Computed values

amorphous HfO2 film surface with an areal OH density of 6.7/nm², reaction [C7H5O2]* + Hf(NMe2)4 → NMe2* + [C7H5O2]Hf(NMe2)3* (Hf(NMe2)4 = tetrakis(dimethylamido)hafnium) at a full inhibitor layer of benzoic acid (bound by PhCOOH + OH* → C7H5O2* + H2O; 5.0 per nm²), lateral cell area 1.19 nm², under 10 Pa of gas; transition-state theory on optB88-vdW//r2SCAN+rVV10 (remark: not checked against measurements; from a constrained structure, not a true saddle; one patch of a glass that a learned potential made; with estimated vibrations); common logarithm of the forward reaction rate coefficient (per second, from the adsorbed state) at 250 °C: -58.6
clean (110) facet of W, reaction [C6H5N]H* + Al(iBu)3 → [C6H5N]Al(iBu)2* + isobutane (Al(iBu)3 = triisobutylaluminium) at a full inhibitor layer of aniline (bound by aniline → C6H6N* + ½ H2; 2.7 per nm²), in-plane cell area 1.48 nm²; r2SCAN+rVV10; Bader net atomic charge of the reacting N at the saddle point: -1.47 e; Bader net atomic charge of the reacting H at the saddle point: 0.29 e; Bader net atomic charge of the reacting Al at the saddle point: 2.38 e; Bader net atomic charge of the reacting C at the saddle point: -0.52 e
Ru(0001) with O adatoms occupying 25% of the hcp hollow sites in a (2×2) array, reaction Ru(tmm)(CO)3 → C7H5O3Ru* + H* (by C-H scission, on the surface's metal atoms; Ru(tmm)(CO)3 = tricarbonyl(trimethylenemethane)ruthenium) at a full inhibitor layer of (dimethylamino)trimethylsilane (bound by SiMe3(NMe2) → SiC3H9* + C2H6N*; 1.1 per nm²), in-plane cell area 1.76 nm²; r2SCAN+rVV10 (remark: not checked against measurements; the inhibitors move aside, over an unknown barrier); transition-state level, with the zero of energy at the separated reactants: -1.40 eV; activation barrier from the adsorbed state: 0.80 eV; inhibitor-induced shift in transition-state energy (inhibited minus uninhibited surface, each at its best site): 0.72 eV
bare TiN(100), Mo(CO)6 adsorbed on a full inhibitor layer of methanesulfonic acid (bound by MeSO3H → CH3SO3* + ½ H2; 5.6 per nm²), 1.78 nm² cell; optB88-vdW//r2SCAN+rVV10 (remark: not checked against measurements); molecular ΔE_ads (negative for binding): -0.47 eV